β-trilithium tantalate (No. 15), Co_{Li} defect (site 3 of 3), 1 in every 12 substituted by r2SCAN+rVV10 -> total spin magnetic moment of the cell 2 μ_B, highest spin moment of any atom 1.954 μ_B
ZrRu2Sn (P4/mmm), neutral O interstitial, 32-atom cell, from the pure elements by BLYP (remark: doubtful: it includes the strain energy of another functional's geometry) -> energy of formation -0.16 eV
YBiNb₂O₈ (No. 82) by r²SCAN -> orientationally averaged effective hole mass (harmonic average) 1.590 m_e, ΔE_mix vs. I41/a BiNbO₄ and I41/a YNbO₄ 4.060 meV atom⁻¹
Al7P5As2 (R3m), neutral As vacancy (site 2 of 2), 56-atom cell by LDA (remark: doubtful: the moment doesn't fit the electron count, so bands are partly filled on this k-mesh) -> total spin magnetic moment of the cell 0.556 μ_B, highest spin moment of any atom 0.116 μ_B
NiO2F (C2221), neutral F vacancy, 32-atom cell by r²SCAN -> average nearest-neighbor outward relaxation at the defect site 0.006 Å, greatest distance moved by any host atom 0.234 Å
L12 TiPd₃ by HSE06 (remark: doubtful: the average over energy may be far from the value at the Fermi level itself, and can even change the other way) -> density of states N(E) averaged over approximately EF ± 0.4 eV 0.543 states/eV per atom
Au₆Ag (No. 123) by SG4 -> density of states N(E) averaged over approximately EF ± 0.4 eV 0.254 states/eV per atom
Cr₄Ru (No. 87), (100) slab, t_film = 12.8 Å by GGA-PBEsol -> surface energy γ 3.29 J/m2
CaAl2O4 (P21/m), Pt substituting for Al (site 2 of 2), 6.25% Pt by CAM-B3LYP (remark: doubtful) -> calculated largest spacing between adjacent energy levels near the Fermi level 6.013 eV
La₃RhIn₄ (No. 229) by HSE06 (remark: doubtful: it includes the strain energy of another functional's geometry) -> ΔE_mix vs. Pm-3m RhIn and Pm-3m LaIn 354.2 meV atom⁻¹
CaZnGe (No. 187), (11-20) slab, t_film = 6.3 Å by LDA -> density of states N(E) averaged over approximately EF ± 0.2 eV 0.545 states/eV per atom
MnRh3Ga2 (P-3m1), neutral Ga vacancy, 36-atom cell, from the pure elements by BEEF-vdW (remark: doubtful: it includes the strain energy of another functional's geometry) -> energy of formation 2.60 eV
scandium thiophosphate (ScPS₄), V_{S}⁰ defect (site 4 of 4) in a sheet, 36-atom simulation cell by r²SCAN (remark: doubtful) -> ionisation energy 6.38 eV
LiCu₂TaSe₄ (No. 111) by HSE06 (remark: doubtful) -> orientationally averaged effective hole mass (harmonic average) 0.743 m_e
Mg₂VRh₅B₂ (No. 127), Ti_{V} defect, 1 in every 4 substituted by r2SCAN+rVV10 -> density of states N(E) averaged over approximately EF ± 0.4 eV 0.302 states/eV per atom, DOS spin polarization near EF 17.10 %, highest spin moment of any atom 0.734 μ_B
K2FeGeTe4 (I-42m), Sb substituting for Fe, 1 in 4 by r²SCAN -> a-axis length 8.606 Å, c-axis length 7.182 Å, mean dopant–neighbour distance over the 4 closest atoms 2.963 Å, change in average atomic volume 1.065 %
Al₂Te₂S₃ (No. 12) by r2SCAN+D3(BJ) -> atomic volume 25.7 Å³ per atom
Pt₂In₃ (No. 12) by GGA-PBEsol -> calculated energy gap 0.00 eV
ZrIn₂Ga (No. 139), V_{Zr}⁰ defect, 36-atom simulation cell by HSE06 -> density of states N(E) averaged over approximately EF ± 0.4 eV 0.286 states/eV per atom
AgCu3 (P4/nmm), (100) surface, 4.1 Å film by PET-OMAD-S (machine-learned potential) -> surface energy γ 1.72 J/m2
Zr₂Ta₂AlC₃ (No. 156), Al_{Ta}⁰ defect (site 4 of 4), 48-atom cell, chemical potentials of the pure elements by OFR2 (remark: doubtful: it includes the strain energy of another functional's geometry) -> energy of formation 2.47 eV
Sn₃S₄Se₂ (No. 156), Sb_{Se} defect (site 1 of 2), Sb doping level: 12.5% by vdW-DF2 -> calculated energy separation between the highest filled and lowest empty states 0.000 eV
wolframite indium orthotantalate, Ir_{Ta} defect, 1 in every 4 substituted by PET-OMat-S+D3(BJ) (machine-learned potential) -> substitution energy 8.73 eV
BaScAs (No. 129), (101) slab, t_film = 11.9 Å by GGA-PBEsol -> density of states N(E) averaged over approximately EF ± 0.2 eV 1.240 states/eV per atom
Cd₃ZnS₃Te (No. 160), Se_{Te} defect, 1 in every 4 substituted by DD-r2SCANH -> calculated largest spacing between adjacent energy levels near the Fermi level 2.016 eV, calculated energy separation between the highest filled and lowest empty states 2.016 eV
BaAgAlH₆ (No. 216), Alᵢ⁰ defect, 36-atom cell, chemical potentials of the pure elements by GGA-PBEsol -> energy of formation 1.18 eV
ZnCdSn2O6 (R3) by PBEsol+D3(BJ) -> calculated energy gap 0.89 eV
RhPt₃ (No. 139) by HSE06 -> calculated energy gap 0.00 eV
cadmium diarsenide (CdAs₂) (No. 92), (001) slab, t_film = 10.3 Å by HSE06 -> conduction band minimum below the vacuum level 3.17 eV
CrB-type manganese monoboride by HSE06 -> density of states N(E) averaged over approximately EF ± 0.4 eV 0.264 states/eV per atom, DOS spin polarization near EF -23.49 %, highest spin moment of any atom 3.197 μ_B
AgCu₂ (No. 164), (11-20) slab, t_film = 6.7 Å by SG4 -> surface energy γ 1.43 J/m2
Cs₂Sn₂O₃ (No. 166) by SevenNet-0 (machine-learned potential) -> formation energy per atom -1.45 eV atom⁻¹